Formula; Space group; Theory; Result; experimental value
V2Fe3IrBe2; Pn-3m; r2SCAN; "density 9.19 g/cm³; cohesive energy 4.95 eV/atom; states at Fermi level 0.54 per eV per atom"; -
PtSnBr4Cl2; P1; rev-vdW-DF2; "density 5.00 g/cm³; energy above competing phases 37 meV/atom"; -
LuBiO3; R3c; r2SCAN; "density 9.41 g/cm³; cohesive energy 5.56 eV/atom"; -
MnSi; Pm-3m; PBE; "density 6.31 g/cm³; energy above competing phases 137 meV/atom; cohesive energy 4.54 eV/atom; states at Fermi level 0.98 per eV per atom"; MnSi (cubic, P213): density = 5.9 g/cm³